First-principles data

compound & space group & functional & electron effective mass [m_e] \\
\hline
Sr$_{3}$Mn$_{4}$Hg$_{2}$P$_{6}$ & C2/m & r2SCAN+rVV10 & 0.71 \\
In$_{3}$ICl$_{2}$ & Cmcm & r2SCAN+rVV10 & 0.49 \\